{"formula": "NaCl-type Al₀.₆₇Sc₀.₃₃N with titanium substituting for 4.17% of the cations and carbon for 4.17% of the anions", "case": "cell and ions relaxed to zero stress, single Al₃₀Sc₁₆Ti₂C₂N₄₆ SQS cell", "xc": "GGA-PBEsol", "remark": "the same calculation in r2SCAN+rVV10 missed its lab check", "energy relative to the wurtzite phase [meV per formula unit]": 17.6}
{"formula": "elementary step Mo(NH₂)(OH)* + H* → Mo(NH₂)* + H₂O* on β-Mo₂N(001) with mixed Mo/N termination", "xc": "r2SCAN+rVV10//rev-vdW-DF2", "remark": "the same calculation in rev-vdW-DF2 missed its lab check; the program warned about an electronic state; a much lower path may exist", "activation barrier from the separately adsorbed reactants [eV]": 2.34}
{"formula": "AlN (wurtzite), Gd content 8.33% of cation sites", "case": "(0001) film, in-plane biaxial strain -3%, a single quasi-random Al₄₄Gd₄N₄₈ configuration", "xc": "r2SCAN+rVV10", "remark": "the same calculation in HSE06 missed its lab check; 4f levels left out", "calculated band gap (counting any defect levels) [eV]": 4.2}
{"formula": "RuCp2 adsorbed on bare amorphous InGaZnO4", "case": "molecular adsorption, coverage 0.86 nm⁻²", "xc": "r2SCAN+rVV10", "remark": "one small patch, and a learned potential made the glass; a bond of the surface opens", "shortest bond from adsorbate Ru to surface In [Å]": 2.82, "largest change in Ru-C bond length on adsorption [Å]": 0.070, "largest change in C-C bond length on adsorption [Å]": 0.013}
{"formula": "NiSi₂", "sg": "Fm-3m, cubic", "case": "freestanding 1.24 nm thick membrane with (111) surface orientation, made, 12-atomic-layer slab, both surfaces Si-terminated, unrelaxed spacing of 0.78 Å to the subsurface Ni layer, ordered F adlayer (8 atoms/nm²) on the top surface, T = 300 K, transport along [10-1]", "xc": "RPBE on rescaled r2SCAN geometries", "remark": "not checked against measurements", "ballistic conductance per width (Fermi level shifted by -0.2 eV) [G₀/nm]": 7.88, "ballistic conductance per width (Fermi level shifted by -0.1 eV) [G₀/nm]": 7.31, "ballistic conductance per width (Fermi level shifted by +0.1 eV) [G₀/nm]": 8.37, "ballistic conductance per width (Fermi level shifted by +0.2 eV) [G₀/nm]": 8.66}
{"formula": "amorphous MoO₃ with 4.1 OH/nm² (model of the native oxide on Mo)", "case": "reaction HfCl4 → HfCl3* + Cl*, surface cell area 1.46 nm², p = 10 Pa", "xc": "transition-state theory on r2SCAN+rVV10", "remark": "this method missed its lab check on sticking probabilities; an upper limit; from a constrained structure, not a true saddle; one patch of a glass that a learned potential made; other bonds change too; the product can fall back, so it assumes a further step that takes 1 s; with estimated vibrations", "log10 of the net rate per site in s⁻¹, ignoring competing reactions (150 °C)": -1.7, "log10 of the net rate per site in s⁻¹, ignoring competing reactions (250 °C)": -4.0, "log10 of the net rate per site in s⁻¹, ignoring competing reactions (350 °C)": -5.6, "log10 of the net rate per site in s⁻¹, ignoring competing reactions (450 °C)": -6.7}
{"formula": "gaseous GaMe2(CH2SiMe3)", "case": "name: dimethyl(trimethylsilylmethyl)gallium", "xc": "ωB97M-V//ωB97X-D3(BJ)", "vertical ionization energy [eV]": 9.03}
{"formula": "clean Mo(110)", "case": "bis(ethylbenzene)molybdenum adsorbed on a full inhibitor layer of pyridine (bound by pyridine → C5H4N* + ½ H2; 4.6 per nm²), less one molecule per cell,, slab cell with a surface area of 1.54 nm²", "xc": "optB88-vdW//r2SCAN+rVV10", "remark": "not checked against measurements; a structure isn't fully relaxed", "molecular adsorption energy (negative if bound) [eV]": -0.81}
{"formula": "V_O in a-In-Ga-O (In:Ga = 1:1)", "case": "180-atom supercell, sample 4, EF at the CBM, referenced to ½O₂", "xc": "HSE06", "remark": "a learned potential made the glass; not checked against measurements", "formation energy at the most stable site (charge 0) [eV]": 2.04}
{"formula": "surface reaction Al(CH₃)₃F_ads → Al(CH₃)₃_ads + F_ads on single-crystal Rh(111)", "xc": "harmonic transition-state theory on optB88-vdW//rev-vdW-DF2", "remark": "the same calculation in rev-vdW-DF2 missed its lab check on barriers; a bond is so stretched that an adsorbate may be little more than its pieces; a pose with a barely broken bond is lower; only an estimate, as no saddle converged", "log10 of the forward rate constant in s⁻¹ (200 °C)": 7.3, "log10 of the forward rate constant in s⁻¹ (300 °C)": 8.1, "log10 of the forward rate constant in s⁻¹ (400 °C)": 8.6}
{"formula": "interstitial F in amorphous In2O3", "case": "charge -1, as a fluoride ion, with F bonded to In at 2.21 Å, In at 2.34 Å", "xc": "r²SCAN", "remark": "a learned potential made the glass", "highest harmonic wavenumber of the defect's atoms, with the host held [cm-1]": 329, "Bader charge of that F [e]": -0.81}
{"formula": "CoSi", "sg": "P2₁3, cubic", "case": "one C atom captured by the Co monovacancy, C coordination: 2 Co + 4 Si", "xc": "r²SCAN", "remark": "not checked against measurements", "binding energy of interstitial C to the vacancy (positive if they attract, without zero-point energy) [eV]": 0.70, "binding energy of interstitial C to the vacancy (positive if they attract, with zero-point energy) [eV]": 0.73}